First-principles data

| Compound | Space group | Method | Computed electronic band gap [eV] |
|---|---|---|---|
| Rb₅SnP₃ | #62 | r2SCAN | 0.92 |